{"formula": "monoclinic GaV3O8", "sg": "Cm", "xc": "r2SCAN+U", "volume per atom [Å³/atom]": 11}
{"formula": "monoclinic Ca2Ti3O8", "sg": "C2/m", "xc": "DD-r2SCANH", "DD-r²SCANH direct–fundamental gap difference Eg,dir − Eg [eV]": 0.21}